HISS predicts that an O vacancy in amorphous InGaZnO4 (cooled at 3 K/ps) (168-atom sample no. 7, Fermi level at the conduction band minimum, against ½O2) (remark: a learned potential made the glass; not checked against measurements) has an E<sub>f</sub> + E<sub>m</sub> (lowest formation energy, long-range migration barrier), q = +2 of 5.10 eV.